Simulation summary

Compound, Symmetry, Case, Method, Calculated Eg [eV]
CaCN₂, R3̄m, -, PBE0@PBE, 5.60
GaBPSb, P3m1, "biaxial ε∥ = +3%, (0001) plane", B3PW91, 1.52